RPBE-D3//r2SCAN+rVV10 predicts that O2 adsorbed on α-cristobalite SiO2(101) with 4.9 Si-H per nm² (coverage 0.61 per nm², reacted: O2H (with H from the surface, on Si)) (remark: not checked against measurements; other products may be lower) has a reactive adsorption energy from the gas (negative if exothermic) of -1.99 eV.
r2SCAN+rVV10 gives ZnEt2 adsorbed on bare Nb(110) (coverage 0.81 per nm², reacted: split into ZnC2H5 (on Nb) and C2H5 (on Nb), 1 Zn-C bond opened) (remark: this method missed its lab check; other products may be lower) a reactive adsorption energy from the gas (negative if exothermic) of -2.87 eV.
rev-vdW-DF2 predicts that SiH2(NHtBu)2 adsorbed on bare Ta(110) (coverage 0.81 per nm², reacted: split into SiC8H21N2 (on Ta) and H (on Ta), 1 Si-H bond opened) (remark: the same calculation in r2SCAN+rVV10 missed its lab check; other products may be lower) has a reactive adsorption energy from the gas (negative if exothermic) of -3.45 eV.
rev-vdW-DF2//r2SCAN+rVV10 gives ZrCp(NMe2)3 adsorbed on Si0.5Ge0.5(100), with OH on each dimer's Si and H on its Ge, on alternate sides of the row (coverage 0.82 per nm², reacted: ZrC11H24N3 (with H from the surface, on O)) (remark: not checked against measurements; one random arrangement of the alloy; other products may be lower) a reactive adsorption energy from the gas (negative if exothermic) of -2.04 eV.